{"formula": "orthorhombic In2AlAs3 (110) surface", "sg": "Cmc21, No. 36", "case": "thickness t = 12.4 Å", "xc": "hybrid DFT (HSE06)", "ionization energy [eV]": 5.6}
{"formula": "trigonal ordered Ga0.25Al0.75As0.5Sb0.5 (11-20) surface", "sg": "P3m1, No. 156", "case": "thickness t = 6.3 Å", "xc": "MS1", "ionization energy [eV]": 5.3}
{"formula": "3R-ScCuO2 (11-20) surface", "case": "thickness t = 4.8 Å", "xc": "HISS", "ionization energy [eV]": 5.3}
{"formula": "monoclinic GaAl2AsSb2 (010) surface", "sg": "Cm, No. 8", "case": "thickness t = 4.2 Å", "xc": "hybrid DFT (HSE06)", "ionization energy [eV]": 5.6}
{"formula": "orthorhombic Ca2CdAs2 (100) surface", "sg": "Cmc21, No. 36", "case": "thickness t = 8.6 Å", "xc": "DFT-LDA", "ionization energy [eV]": 4.2}
{"formula": "rhombohedral Na2ZrCl6", "sg": "R-3, No. 148", "case": "nanosheet, number of layers: 4", "xc": "r²SCAN+D3(BJ)-ATM", "ionization energy [eV]": 8.4}
{"formula": "orthorhombic In4HgSe3 (110) surface", "sg": "Pmn21, No. 31", "case": "thickness t = 12.0 Å", "xc": "r²SCAN+D4", "ionization energy [eV]": 4.4}
{"formula": "monoclinic SrSn2Te3 (010) surface", "sg": "C2/m, No. 12", "case": "thickness t = 20.5 Å", "xc": "DFT-LDA", "ionization energy [eV]": 5.0}